Q: What does PET-MAD-S 1.6 (machine-learned potential) give for Br3 Cl1 Cs2 F2 Se1 (Fmm2) (remark: doubtful: the cell and its end members may not have kept one structure)?
A: The mixing energy relative to Cs2SeF2Cl4 and Cs2SeF2Br4 in the I4/mmm structure is 1.616 meV atom⁻¹.